| Crystal | Space group | System | Functional | Remark | Result |
|---|---|---|---|---|---|
| TiGeO$_{4}$ | Cmmm, #65 | - | DFT (PBEsol) | - | lowest ω$_{opt}$(Γ) (< 0 if imaginary) 103.8 cm-1 |
| GeTaSi$_{2}$C$_{3}$Sn | Cm, #8 | - | DFT (r2SCAN) | - | lowest ω$_{opt}$(Γ) (< 0 if imaginary) 116.8 cm-1 |
| Ag2Pb2Se3 | C2/m | - | DFT (PBEsol) | - | Hill shear modulus 14.19 GPa; Young's modulus (Voigt–Reuss–Hill average) 36.99 GPa; Poisson's ratio (Hill) 0.303; longitudinal acoustic velocity (polycrystalline average) 2.460 km/s; polycrystalline shear wave velocity 1.307 km/s; elastic Debye temperature θ$_{D}$ 149.2 K |
| LaZnAl | Imm2, #44 | -2% biaxial strain in the (001) plane | DFT (PBEsol) | - | average DOS within approximately ±0.2 eV of the Fermi level 0.581 states/eV per atom; strain energy 6.677 meV/atom; half-trace of the in-plane stress tensor (compression negative) -2.322 GPa |
| infinite-layer SrCuO$_{2}$ | - | - | r2SCAN+D3(BJ)-ATM | - | formation enthalpy -1.96 eV per atom |
| K2TeBr3Cl3 | Cm | - | r2SCAN+rVV10 | - | formation enthalpy -1.43 eV per atom |
| TiVS$_{3}$Se | Cm, #8 | - | optB88-vdW | doubtful: it includes the strain energy of another functional's geometry | formation enthalpy -1.28 eV per atom |
| TaVCu6Zn4 | I4/mmm | +3.6% shear strain between [110] and [001] | DFT (PBEsol) | without LO-TO splitting | highest optical phonon frequency at Γ 283 cm-1 |
| CuNb2Sb3 | P-4m2 | +0.75% uniaxial strain along [001] | hybrid DFT (HSE06) | without LO-TO splitting | highest optical phonon frequency at Γ 226 cm-1 |
| HfCr$_{2}$SiC$_{4}$ | P3m1, #156 | - | DFT (r2SCAN) | - | average DOS within approximately ±0.2 eV of the Fermi level 0.392 states/eV per atom |
| Ir$_{5}$Ni | P4/mmm, #123 | -1% biaxial strain in the (110) plane | hybrid DFT (HSE06) | without LO-TO splitting | highest optical phonon frequency at Γ 284 cm-1 |
| PbCd$_{2}$SeTe$_{2}$ | Cm, #8 | - | PET-OMAD-S (machine-learned potential) | - | formation enthalpy -0.33 eV per atom |